Simulation summary

Calculations on Ga4BAs4Sb in R3m with HSE06 yield a theoretical energy gap of 0.00 eV.